Calculated properties

We ran r2SCAN+rVV10 on α-In$_2$Se$_3$-prototype monolayer AlGaSe$_2$Te (top to bottom Se-Ga-Te-Al-Se) (optimized from a polar initial structure, lower metal tetrahedrally and upper metal octahedrally coordinated) (remark: not checked against measurements; rough, as the gap is nearly or fully closed; the polar form is unstable; another form is lower than the polar one) and found that its thickness between the outermost atomic planes is 6.61 Å, its middle-anion height above the mean metal plane is 0.361 Å, its perpendicular 2D polarization P$_⊥$ (positive from bottom to top) is -11.89 pC/m and its vacuum-to-vacuum electrostatic potential step (top minus bottom) is -1.343 V.